Computed values

substitutional C on the Si site near the interface of nitrided SiO2 on 4H-SiC(11-20), d = 2.3 Å into 4H-SiC (interface 1), bonds to 3 C + 1 N by HISS (remark: one site in one model; the same calculation in HSE06 missed its lab check) → (+1/0) charge transition level above the VBM of 4H-SiC 0.02 eV
a Si vacancy near the interface of Al2O3 on 4H-SiC(0001), 5.9 Å into the 4H-SiC from interface 1, the Si face, (0001), of 4H-SiC against Al2O3, at a site bonded to 4 C by r2SCAN (remark: one site in one model; the defect moves or rebonds away from this site; the same calculation in HSE06 missed its lab check) → (+2/+1) charge transition level above the VBM of 4H-SiC 0.96 eV, (+1/0) charge transition level above the VBM of 4H-SiC 1.65 eV, (0/-1) charge transition level above the VBM of 4H-SiC 1.21 eV